First-principles data

MoPt2-type WPt₂ ((001) biaxial strain, ε = +3%) was studied in EAM (force field), where its strain energy equals 19.83 meV/atom and its half-trace of the in-plane stress tensor (compression negative) equals 6.369 GPa.

GeSi₂ in I4₁/amd, no. 141 (-2% [100] uniaxial strain) was studied in PET-OMat-S (machine-learned potential), where its strain energy equals 3.981 meV/atom and its tension-positive uniaxial stress equals -2.981 GPa.

CdInAlSe₃Te in P1, no. 1 (+1.2% [100] uniaxial strain) was studied in DFT-r2SCAN, where its strain energy equals 0.368 meV/atom and its tension-positive uniaxial stress equals 0.340 GPa.

Within DFT (LDA), CsCuSe in Cmcm, no. 63 (+1.2% [100] uniaxial strain) is found to have a strain energy of 0.331 meV/atom and a tension-positive uniaxial stress of 0.265 GPa.

InAl₃Ga₃P₄Sb₃ in Cm, no. 8 ((001) biaxial strain, ε = +1.5%) was studied in DFT-r2SCAN, where its strain energy equals 4.296 meV/atom and its half-trace of the in-plane stress tensor (compression negative) equals 1.842 GPa.

Rb₂ZnGeSe₄ in I4̄2m, no. 121 ((100) biaxial strain, ε = -3%) was studied in DFT-PBEsol, where its strain energy equals 10.18 meV/atom and its half-trace of the in-plane stress tensor (compression negative) equals -2.075 GPa.

SrCu₂O₂ in I4₁/amd, no. 141 (-1% [001] uniaxial strain) was studied in PET-OMAD-S (machine-learned potential), where its strain energy equals 0.618 meV/atom and its tension-positive uniaxial stress equals -1.349 GPa.

Within DFT-PBEsol, tripotassium phosphide in P6₃/mmc, no. 194 ((0001) biaxial strain, ε = +1.2%) is found to have a strain energy of 1.104 meV/atom and a half-trace of the in-plane stress tensor (compression negative) of 0.447 GPa.

wurtzite beryllium monosulfide ((112̄0) biaxial strain, ε = -1.5%) was studied in SevenNet-l3i5+D3(BJ) (machine-learned potential), where its strain energy equals 3.757 meV/atom and its half-trace of the in-plane stress tensor (compression negative) equals -2.872 GPa.

Within DFT (LDA), ScSbSe in P4/nmm, no. 129 (+4.5% [001] uniaxial strain) (remark: doubtful) is found to have a strain energy of 15.27 meV/atom.

YNbN2 in P63/mmc (+4.5% biaxial strain in the (0001) plane) was studied in mBEEF, where its strain energy equals 72.67 meV/atom and its half-trace of the in-plane stress tensor (compression negative) equals 20.52 GPa.

HgPbSe₂ in P4̄m2, no. 115 ((110) biaxial strain, ε = +2%) was studied in DFT-r2SCAN, where its strain energy equals 1.395 meV/atom and its half-trace of the in-plane stress tensor (compression negative) equals 0.313 GPa.

Cd3ZnO4 in P-43m (+1% biaxial strain in the (110) plane) was studied in MACE-MPA-0+D3(BJ) (machine-learned potential), where its strain energy equals 1.177 meV/atom and its half-trace of the in-plane stress tensor (compression negative) equals 1.246 GPa.

MgCdZn4Se2Te4 in C222 (+2.4% shear strain between [100] and [010]) was studied in DFT-r2SCAN, where its strain energy equals 1.328 meV/atom and its τ_shear equals 0.626 GPa.

Within N12, B1 lead monoselenide (-1.2% [111] uniaxial strain) is found to have a strain energy of 0.658 meV/atom and a tension-positive uniaxial stress of -0.558 GPa.

Ta2Co in I4/mcm (-1% biaxial strain in the (001) plane) was studied in PET-OMAD-S (machine-learned potential), where its strain energy equals 3.290 meV/atom and its half-trace of the in-plane stress tensor (compression negative) equals -3.510 GPa.